Calculated properties

Compound  Symmetry  System  Method  Remark  Result
alpha-quartz silicon(IV) oxide  P3<sub>2</sub>21  Hf<sub>Si</sub>–H<sub>i</sub> complex, spin-polarized, total moment 1 μB at charge state 0 and 0 μB at charge state -1, not the lowest-energy structure but a metastable one at charge state -1  HSE06  one charge is never the lowest (negative U)  (0/−) thermodynamic transition level above the valence band edge 4.42 eV; (0/−) thermodynamic transition level below the conduction band edge 3.40 eV
monoclinic HfO2  P21/c  interstitial H next to interstitial N, charge +2, C1 symmetry, local vibrational mode: the 2nd highest of 4, a bend or wag of H across its bond to N  PBEsol at r2SCAN's lattice  the structure may be metastable in r2SCAN  harmonic frequency 1304 cm⁻¹
diamond cubic elemental silicon  Fd-3m  Sb<sub>Si</sub>–C<sub>i</sub> complex, charge 0, spin 1/2, about Cs symmetry, nucleus: Si with 1 C at 1.77 Å, 2 Si at 2.31 Å and 1 Sb at 2.67 Å, 2.74 Å from the atom with the most spin  PBEsol on HSE06 geometries  the isotropic part lacks core polarization  isotropic ²⁹Si hyperfine parameter A<sub>iso</sub> -26.3 MHz; ²⁹Si anisotropic hyperfine parameter b (with A∥ = a + 2b) 0.41 MHz
amorphous indium gallium zinc oxide with an atomic ratio of In:Ga:Zn = 5:1:6  -  Zn atom (bonded to 4 O; 3.00 Å from the defect) at interstitial H (charge +1; as a hydroxyl; nearest metals Zn at 2.2 Å, Zn at 2.3 Å, Zn at 2.4 Å, In at 2.8 Å and In at 2.9 Å)  r2SCAN  not checked against measurements; a learned potential made the glass; without the cell's charged background, about 0.2 eV higher per unit of positive charge; with the core hole its sign may differ  Zn 1s binding energy shift in the initial-state approximation, relative to the Zn mean in the pristine film 0.19 eV; initial-state Zn 1s core-level binding energy shift relative to the same atom in the defect-free structure 0.20 eV
a-InGaZnO<sub>4</sub> (cooling rate 270 K/ps)  -  In atom (bonded to 6 O at 2.17 to 2.32 Å), sample 8, generated by quenching, no defect introduced  LAK on r2SCAN geometries  such values missed their lab check, which had only other elements; a learned potential made the glass  C_Q(¹¹⁵In) -190 MHz
gaseous In(O2CH)  -  name: (formato)indium  ωB97M-V//ωB97X-D3(BJ)  -  2S+1 (ground state) 1
CH<sub>3</sub>CH<sub>2</sub>O on the (110) surface of molybdenum precovered with 2.7 CH<sub>2</sub>CHCH<sub>2</sub> species per nm²  -  1.12 nm² of surface per periodic cell  rev-vdW-DF2  -  shortest O-Mo distance (adsorbate O, surface Mo) 2.14 Å; d(C–H) in the adsorbate 1.10 Å; intra-adsorbate C–C bond length 1.51 Å; d(C–O) in the adsorbate 1.45 Å
amorphous indium gallium zinc oxide with an atomic ratio of In:Ga:Zn = 10:1:1  -  O atom (bonded to 4 In; 2.65 Å from the defect) at an O vacancy (charge +2; the missing O was bonded to 4 In; nearest metals In at 2.3 Å, In at 2.4 Å, In at 2.4 Å, In at 2.8 Å and In at 3.4 Å)  LAK on r2SCAN geometries  such values missed their lab check; a learned potential made the glass  ¹⁷O NMR quadrupolar coupling parameter C_Q 1.85 MHz
amorphous In-Zn oxide (In:Zn = 1:1)  -  Zn atom (bonded to 4 O; 3.58 Å from the defect) at interstitial H (charge -1; as a hydroxyl; nearest metals Zn at 2.5 Å, In at 2.6 Å, In at 2.7 Å, Zn at 2.8 Å and In at 2.8 Å)  HSE06 on r2SCAN geometries  such values missed their lab check; a learned potential made the glass; it may ionize in a larger cell; metals trap two of the electrons, and in HSE06 such forms are almost never as stable as charge +1; includes a lasting rearrangement of the glass  nuclear quadrupole coupling constant C_Q of ⁶⁷Zn 26.6 MHz
reaction Rh(MeCp)(chd)* → Rh(cyclo[C(CH2)CHCHCHCH])(chd)* + H* on Rh(111)  -  chd: 1,3-cyclohexadiene  harmonic transition-state theory on RPBE//rev-vdW-DF2  -  300 °C reverse rate constant per site at unit coverages, log10(k/s⁻¹) 0.9; log10 γ at 300 °C, γ = reaction probability per gas-surface collision -12.7
gaseous Co(C2H4)2  -  name: bis(ethylene)cobalt  ωB97M-V//ωB97X-D3(BJ)  -  weight of C-centered 2p orbitals in the relaxed anion's excess-electron orbital 74 %; weight of Co-centered 4s orbitals in the relaxed anion's excess-electron orbital 7 %; weight of Co-centered 3d orbitals in the relaxed anion's excess-electron orbital 4 %; proportion of the added electron's orbital lying outside the occupied shells of the free atoms at the optimized anion geometry 9 %; rms radius of the added electron's orbital at the anion equilibrium geometry 2.2 Å
the gas-phase ion-pair formation e⁻ + GeFI2 → GeFI⁺ + I⁻ + e⁻  -  -  r2SCAN-D4//ωB97X-D3(BJ)  not checked against measurements  thermodynamic threshold energy at 0 K 7.48 eV
3-layer stack of GaSe in AbbA CaaC AbbA stacking  -  sites labeled bottom to top, uppercase for anions and lowercase for cations  optB86b-vdW  not checked against measurements  VBM energy with the top-side vacuum level set to zero -5.492 eV; E<sub>C</sub> − E<sub>vac</sub>,top -4.253 eV
Ti-substituted Pca2₁ ZrO<sub>2</sub>, 12.5% of cation sites  -  stress-free cell, one SQS of composition Zr<sub>28</sub>Ti<sub>4</sub>O<sub>64</sub>, uniform +P to -P reversal, polar ↔ spacer layers  HSE06 on r2SCAN+rVV10 geometries  not checked against measurements; the band's highest image may be no saddle; may be too low, as this method's own top may lie elsewhere; another path to the same state is lower  energy barrier to polarisation reversal, ΔE<sub>b</sub> 1.2 meV per formula unit
gas-phase dissociative ionization e⁻ + SnMe3(CH2Ph) → SnMe2(CH2Ph) + CH3⁺ + 2 e⁻  -  -  r2SCAN-D4//ωB97X-D3(BJ)  not checked against measurements  thermodynamic threshold energy at 0 K 12.77 eV
reaction tmm* → CH2C(CH)CH2* + H* on Ru(10-11)  -  tmm: trimethylenemethane  harmonic transition-state theory on RPBE//rev-vdW-DF2  -  log10 k<sub>f</sub>(200 °C) in s⁻¹ 9.1; log10 k<sub>f</sub>(300 °C) in s⁻¹ 9.8; log10 k<sub>f</sub>(400 °C) in s⁻¹ 10.3; 300 °C reverse rate constant per site at unit coverages, log10(k/s⁻¹) 8.3